First-principles data

According to rev-vdW-DF2, the band of the C-H stretch of CH3 bonded to N (the lower in wavenumber of 2 such; 4 modes per cell) at the reacting site after the step O-SiMe3* + Sn(NMe2)4 → O-Sn(NMe2)3* + SiMe3(NMe2) (earlier: SiMe3(NMe2) binds at O-H and loses NMe2 as HNMe2) on Q³ α-cristobalite SiO2(101) surface (4.9 SiOH nm⁻²) (simulation cell of 1.6 nm²) (remark: not checked against measurements; the product may have lower forms) has an infrared intensity (per cell, field normal to the surface) of 110 km/mol.